Computed values

Crystal & Space group & System & Method & Closest separation of the Rh atom pair [Å] \\
\hline
Al₈Ni₇Rh & Fd3̄m & two solute atoms far from each other & r²SCAN & 4.991 \\